Computed values

## RbHBrF (Ima2)
HSE results
calculated band gap Eg: 5.5 eV

## CeLi2Se3 (#65)
r2SCAN+rVV10 results
calculated band gap Eg: 0.8 eV

## K2NiPdF6 (P4/mmm)
r2SCAN+U results
calculated band gap Eg: 1.9 eV

## Bi2TlCl7 (#2)
HSEsol results
calculated band gap Eg: 4.1 eV

## Sc2Zr2O7 (Cmm2)
r²SCAN results
calculated band gap Eg: 2.6 eV

## α-AlNaH4
HSE results
calculated band gap Eg: 5.8 eV

## NaKRbTe3 (#38)
HSE results
calculated band gap Eg: 0.8 eV

## laurionite (PbOHCl)
r2SCANh results
calculated band gap Eg: 4.5 eV